Calculations on the reaction Ge-Se + H2 → Ge-H + H-Se of one molecule with one Ge-Se bond in amorphous GeSe (at one 2.4 Å bond picked as typical, with the attacked Ge bonded to 2 Se and 2 Ge, and the leaving Se to 2 Ge at an angle of 96° to the bond, with the molecule beside it, before it reacts) with r²SCAN+rVV10 (remark: a learned potential made the glass) yield an atoms-in-molecules (AIM) charge on the Ge undergoing attack of 0.44 e, a QTAIM charge of the leaving Se atom of -0.52 e, a Bader effective charge of the attacking H atom from the molecule of -0.01 e and an AIM charge on the hydrogen atom being transferred of -0.03 e.